{"formula": "orthorhombic HfGe2 (hafnium digermanide)", "sg": "Cmcm", "xc": "r2SCAN meta-GGA", "density of states within about 0.4 eV of the Fermi level [states/eV per atom]": 0.264}